Calculated properties

| Crystal | System | Functional | Remark | Result |
|---|---|---|---|---|
| pristine NiAl(110) | surface Ni atom (bonded to 6 Al and 3 Ni, and to N of the adsorbate; level with the adsorbate-free surface's top heavy atom) beside reacted N2O (split into N2 (on Ni) and O (on Al and Ni)), surface coverage 1.08 nm⁻² | RPBE ΔSCF on r²SCAN+rVV10 geometries | its lab check passed, but had no case like this; other products may be lower | Ni 2p3/2 core-level binding energy (CLBE, Fermi-level reference, aligned to one measured peak) 852.99 eV; Ni 2p3/2 core-level shift with respect to the substrate line 0.11 eV |
| pristine NiSi(010) in the Pnma setting with b as the smallest lattice parameter | surface Ni atom (bonded to H and 4 Si, and to Si of the adsorbate; 0.2 Å above the adsorbate-free surface's top heavy atom) beside intact adsorbed SiH3, surface coverage 0.89 nm⁻² | PBEsol ΔSCF on r²SCAN+rVV10 geometries | its lab check passed, but had no case like this; the thin slab distorts; the surface is metastable, as it has a lower form; its calibration, in a metal, may not carry over; at best metastable, as a reacted form is lower | Ni 2p3/2 core-level binding energy (CLBE, Fermi-level reference, aligned to one measured peak) 853.17 eV |